Calculated properties

Co3PtNi3 (space group R3m) (-1% strain applied along the [0001] axis) was studied in EAM (force field), where its energy relative to the unstrained cell equals 0.848 meV/atom and its uniaxial stress, positive in tension equals -2.364 GPa.
Within r2SCAN+D3(BJ)-ATM, In2SbP (space group P-4m2) is found to have a shear modulus (Hill average) of 26.89 GPa, a Young's modulus (Hill average) of 69.53 GPa, an elastic constant C11 of 99.29 GPa, an elastic constant C12 of 24.80 GPa, an elastic constant C13 of 43.59 GPa and an elastic constant C33 of 80.66 GPa.
AgAuSn (space group I4/mmm) (+1.5% strain applied along the [110] axis) was studied in DFT (PBEsol), where its density of states within about 0.2 eV of the Fermi level equals 0.349 states/eV per atom and its uniaxial stress, positive in tension equals 1.573 GPa.
Within DFT (r2SCAN), germanium-II is found to have a density of states within about 0.2 eV of the Fermi level of 0.367 states/eV per atom and a mean Fermi velocity of 14.25 10⁵ m/s.
WMo2N3 (space group P-3m1) (+1% strain applied along the [0001] axis) was studied in DFT (PBE), where its density of states within about 0.4 eV of the Fermi level equals 0.486 states/eV per atom.
tin monoxide (space group Pmn2_1) (+0.5% strain applied along the [001] axis) was studied in PBE0@PBE, where its calculated band gap equals 2.65 eV. When unstrained SnO (P4/nmm) is measured, the band gap is 0.7 eV (indirect, approximate).
MnFeNi2 (space group Imm2) (-0.5% (100) biaxial strain) was studied in DFT (PBEsol), where its longest distance from Mn to its first shell of neighbours equals 2.481 Å and its strain normal to the (100) plane equals 0.469 %.
HfW2N3 (space group P-3m1) was studied in PET-MAD-S 1.6 (machine-learned potential), where its formation energy equals -0.52 eV per atom.
WMoS2Se2 (space group Pm) (+2% (001) biaxial strain) was studied in r2SCAN+D3(BJ), where its longest distance from Mo to its first shell of neighbours equals 2.547 Å and its strain normal to the (001) plane equals -0.790 %.
CdCl2-type cobalt chloride (-0.8% strain applied along the [11-20] axis) was studied in vdW-DF-cx, where its largest spin moment on one atom equals 2.452 μB, its energy relative to the unstrained cell equals 0.075 meV/atom and its uniaxial stress, positive in tension equals -0.184 GPa. When unstrained CoCl2 (rhombohedral, R-3m) is measured, the ordered moment is 3.1 μB (for Co, neutron diffraction).
CdCl2-type nickel chloride was studied in LDA (VWN), where its largest spin moment on one atom equals 1.413 μB. Measurements on NiCl2 (R-3m) find an ordered moment of 2.11 μB (CdCl2 type, for Ni).
CdMgSn2O6 (space group R3) was studied in DFT (PBE), where its mean electron effective mass equals 0.22 electron masses.